Calculated properties

BiCaGeHOSe3 (C2/m, No. 12) was studied in r2SCAN+rVV10, where its K_0 equals 37 GPa.